DFT results

PET-OMat-S (machine-learned potential) predicts that tetragonal CuNi2VS4 in P-42m (remark: without LO-TO splitting) has a highest-frequency Γ mode without LO–TO splitting of 453 1/cm. rev-vdW-DF2 gives trigonal Ca2PbI6 in P-31m (remark: without LO-TO splitting) a highest-frequency Γ mode without LO–TO splitting of 187 1/cm. DFT-r2SCAN gives orthorhombic In2AlAs3 in Imm2 (remark: without LO-TO splitting) a highest-frequency Γ mode without LO–TO splitting of 343 1/cm. SevenNet-0 (machine-learned potential) gives Fe11Si in Cmmm (remark: without LO-TO splitting) a highest-frequency Γ mode without LO–TO splitting of 355 1/cm. SevenNet-l3i5 (machine-learned potential) predicts that cubic NaLi3Ta4O12 in Im-3 (remark: without LO-TO splitting) has a highest-frequency Γ mode without LO–TO splitting of 872 1/cm. DFT-PBEsol predicts that monoclinic Ga2Al2P3Sb in Cm (remark: without LO-TO splitting) has a highest-frequency Γ mode without LO–TO splitting of 432 1/cm. DFT-PBEsol predicts that rhombohedral Al3Se3S in R-3m (remark: without LO-TO splitting) has a highest-frequency Γ mode without LO–TO splitting of 383 1/cm. DFT-PBEsol gives HfPd6Ge6 in P6/mmm (remark: without LO-TO splitting) a highest-frequency Γ mode without LO–TO splitting of 296 1/cm. DFT-HSE06 gives Hf2FeIr2CoGa2 in P-4m2 (remark: without LO-TO splitting) a highest-frequency Γ mode without LO–TO splitting of 233 1/cm. MACE-MPA-0 (machine-learned potential) gives trigonal Mn2Co3In in P-3m1 (remark: without LO-TO splitting) a highest-frequency Γ mode without LO–TO splitting of 242 1/cm. DFT-PBEsol predicts that tetragonal Ti4CrMoNi2 in P4/mmm (remark: without LO-TO splitting) has a highest-frequency Γ mode without LO–TO splitting of 316 1/cm. PET-OMat-S (machine-learned potential) gives TaNb5C6 in R32 (remark: without LO-TO splitting) a highest-frequency Γ mode without LO–TO splitting of 641 1/cm. DFT-PBEsol predicts that Hf2ZrTiO8 in P-42m (+0.5% biaxial strain in the (001) plane) (remark: without LO-TO splitting) has a highest-frequency Γ mode without LO–TO splitting of 726 1/cm. DFT-PBEsol predicts that tetragonal Fe8Li3ZnGe4 in I4/mmm (remark: without LO-TO splitting) has a highest-frequency Γ mode without LO–TO splitting of 537 1/cm. PET-MAD-S 1.6 (machine-learned potential) predicts that tetragonal HfPd2Cu in P4/mmm (remark: without LO-TO splitting) has a highest-frequency Γ mode without LO–TO splitting of 197 1/cm. PET-OMAD-S+D3(BJ) (machine-learned potential) predicts that triclinic C6Al2Cl10N2S4 in P-1 (remark: without LO-TO splitting) has a highest-frequency Γ mode without LO–TO splitting of 1507 1/cm. PET-MAD-S 1.6 (machine-learned potential) gives monoclinic Ba2N6BrF in Pm (remark: without LO-TO splitting) a highest-frequency Γ mode without LO–TO splitting of 2149 1/cm. DFT-PBEsol predicts that orthorhombic HfZrO2Se2 in Pmm2 (at 4 GPa) (remark: without LO-TO splitting) has a highest-frequency Γ mode without LO–TO splitting of 523 1/cm. PET-MAD-S 1.6 (machine-learned potential) predicts that monoclinic Ca2Au2Cd3 in C2/m (remark: without LO-TO splitting) has a highest-frequency Γ mode without LO–TO splitting of 181 1/cm. SevenNet-l3i5 (machine-learned potential) predicts that CrAl12 in Im-3 (remark: without LO-TO splitting) has a highest-frequency Γ mode without LO–TO splitting of 315 1/cm. MACE-MPA-0 (machine-learned potential) gives In4S2SeTe3 in Imm2 (remark: without LO-TO splitting) a highest-frequency Γ mode without LO–TO splitting of 206 1/cm. DFT-r2SCAN gives AuCu2Ag in P4/mmm (remark: without LO-TO splitting) a highest-frequency Γ mode without LO–TO splitting of 197 1/cm. PET-OMAD-S (machine-learned potential) predicts that monoclinic Au3Pd7 in C2/m (remark: without LO-TO splitting) has a highest-frequency Γ mode without LO–TO splitting of 206 1/cm. SevenNet-0 (machine-learned potential) predicts that rhombohedral La2ScNi9 in R-3m (remark: without LO-TO splitting) has a highest-frequency Γ mode without LO–TO splitting of 304 1/cm. DFT-PBEsol gives tetragonal LuOs2Ge2 in I4/mmm (remark: without LO-TO splitting) a highest-frequency Γ mode without LO–TO splitting of 295 1/cm. DFT-PBEsol gives tetragonal Sc2FeIn4Sn2 in I4/mmm (remark: without LO-TO splitting) a highest-frequency Γ mode without LO–TO splitting of 250 1/cm. MACE-MPA-0 (machine-learned potential) gives cubic UFe4Al in F-43m (remark: without LO-TO splitting) a highest-frequency Γ mode without LO–TO splitting of 296 1/cm. DFT-PBEsol predicts that a 2D form of SnZrS2Se2 (remark: without LO-TO splitting) has a highest-frequency Γ mode without LO–TO splitting of 318 1/cm. r²SCAN+D3(BJ) gives monoclinic C3H6N2S in P2_1/c (at 0.5 GPa) (remark: without LO-TO splitting) a highest-frequency Γ mode without LO–TO splitting of 3539 1/cm. SevenNet-l3i5+D3(BJ) (machine-learned potential) predicts that Rb3NbO4 in I-42m (remark: without LO-TO splitting) has a highest-frequency Γ mode without LO–TO splitting of 790 1/cm. HSE12s predicts that tetragonal Au2AgSn in P4/mmm (remark: without LO-TO splitting) has a highest-frequency Γ mode without LO–TO splitting of 134 1/cm. DFT-PBEsol predicts that tetragonal ThFe2Si2 in I4/mmm (under uniaxial strain of -1.2% in the [100] direction) (remark: without LO-TO splitting) has a highest-frequency Γ mode without LO–TO splitting of 433 1/cm.